First-principles data

C14 HfAl2, V_Hf×, periodic cell with 36 atoms / AM05 (remark: doubtful: the average over energy may be far from the value at the Fermi level itself, and can even change the other way) / density of states within about 0.4 eV of the Fermi energy: 0.360 states/eV per atom
In4AlP3Sb2 (R3m), (11-20) surface, 6.4 Å film / r2SCAN / E_vac − E_VBM: 5.22 eV
In2Al5AsSb6 (P1, No. 1), V_In× (site 2 of 2), relative to the pure elements, supercell of 28 atoms / PBEsol / energy of formation: 2.29 eV
AlIn2GaTeSe3 (Cm) / PBE+D3(BJ) / average distance between In and its 4 nearest neighbours: 2.649 angstrom / average distance between Al and its 4 nearest neighbours: 2.573 angstrom
3C-silicon carbide, (110) face, film thickness: 9.3 Å, termination: H / HSE06@PBE / E_vac − E_VBM: 5.69 eV
RbH2ZnOI3 (Cc, No. 9) / PBEsol / formation energy: -1.12 eV atom⁻¹
AgAlSeS (I212121, No. 24) / WC / electron band mass: 0.16 m_e
ordered Sn0.25Si0.75 (R3m, No. 160), (11-20) face, film thickness: 4.1 Å, termination: H / PBEsol / theoretical min. direct gap: 2.041 eV